Calculations on gaseous [FeBr2]2 with ωB97M(2)//PBE0-D3(BJ) (remark: a ground state's spin is unsure) yield an energy of the nonet relative to the singlet of 11.4 kJ/mol.
Calculations on gaseous [FeCl2]2 with ωB97M-V//PBE0-D3(BJ) (remark: spin-contaminated; a ground state's spin is unsure) yield an energy of the nonet relative to the singlet of 6 kJ/mol.